rev-vdW-DF2 run on Mo2Se3Te (space group P3m1) finished: electron effective mass m* = 0.56 m_0
r2SCAN meta-GGA run on PbCdS2 (space group I-42d), on the lattice of PbZnS2 finished: electron effective mass m* = 0.43 m_0
WC run on Mg8SeTe7 (space group Fmm2), -0.75% biaxial strain in the (100) plane finished: electron effective mass m* = 0.17 m_0
SCAN run on brookite TiO2 (space group Pbca), +4.5% shear strain between [010] and [001] finished: electron effective mass m* = 1.56 m_0 [measured: unstrained TiO2 (anatase, I41/amd): electron mass = 1 m_e (smallest effective mass, slightly oxygen-deficient)]
r2SCAN+D4 run on CH6N4O4 (space group P21/c), at 4 GPa (remark: doubtful) finished: electron effective mass m* = 3.93 m_0
r2SCAN+D3(BJ) run on Sn3TiSSe7 (space group P3m1) finished: electron effective mass m* = 0.75 m_0
HSE06 hybrid DFT run on SnHgCs2S4 (space group C2) finished: electron effective mass m* = 0.40 m_0
vdW-DF2 run on Sn3CdMg2O6 (space group Cm), +4.5% [100]/[010] shear strain finished: electron effective mass m* = 0.36 m_0
MS0 run on AlGaCdSe3Te (space group P1) finished: electron effective mass m* = 0.19 m_0
HSE06 hybrid DFT run on AuIF6 (space group R-3) (remark: doubtful) finished: electron effective mass m* = 0.56 m_0
r2SCAN meta-GGA run on Zn2SbPO6 (space group Cmcm) finished: electron effective mass m* = 0.84 m_0
r2SCAN+rVV10 run on 2H-molybdenum ditelluride (space group P63/mmc), -0.75% (11-20) biaxial strain (remark: doubtful) finished: electron effective mass m* = 0.50 m_0